At the LAK + Boltzmann transport with a constant mean free path level, SrHgPb in P63mc (r2SCAN structure) (remark: the same calculation in r2SCAN missed its lab check) shows a low-field ordinary Hall constant at 295 K for a field applied along the a direction (positive if hole-like) of -94.0 ×10⁻¹⁰ m³/C, an ordinary part of the weak-field Hall coefficient at 295 K for H//c (R_H < 0 if electron-like) of -72.8 ×10⁻¹⁰ m³/C and a low-field ordinary Hall constant at 295 K, averaged over field directions (positive if hole-like) of -87.0 ×10⁻¹⁰ m³/C. According to r²SCAN + Boltzmann transport with a constant relaxation time, LiRh2Si2 in No. 127 (r2SCAN structure) (remark: this method missed its lab check on Hall coefficients for a constant mean free path; the mean Hall coefficient's sign depends on the scattering that is assumed) has a low-field ordinary Hall constant at 295 K for a field applied along the a direction (positive if hole-like) of 0.632 ×10⁻¹⁰ m³/C, an ordinary part of the weak-field Hall coefficient at 295 K for H//c (R_H < 0 if electron-like) of -6.34 ×10⁻¹⁰ m³/C and a low-field ordinary Hall constant at 295 K, averaged over field directions (positive if hole-like) of -1.69 ×10⁻¹⁰ m³/C.